Ag<sub>2</sub>CuAsO<sub>4</sub> (space group P1); r²SCAN; magnetic moment: 0.00 μB per atom
RbSnTe<sub>2</sub> (space group I-42m); r2SCAN+rVV10; magnetic moment: 0.00 μB per atom
Gd<sub>7</sub>Cu<sub>16</sub>TaO<sub>32</sub> (space group C2); r2SCAN+U (remark: the magnetic order is undecided); magnetic moment: 1.05 μB per atom
CsAcTa2O7 (space group P4/mmm); r²SCAN; magnetic moment: 0.00 μB per atom
Na3LiMo6Se8 (space group R-3); r²SCAN; magnetic moment: 0.00 μB per atom
CoBO<sub>3</sub> (space group R-3c); r²SCAN; magnetic moment: 0.00 μB per atom
Tb<sub>2</sub>Sc<sub>2</sub>SnSiO (space group C2/m); r²SCAN (remark: 4f moments left out; the magnetic order is undecided); magnetic moment: 0.22 μB per atom
Ba<sub>5</sub>Au<sub>6</sub> (space group Cmmm); r²SCAN; magnetic moment: 0.00 μB per atom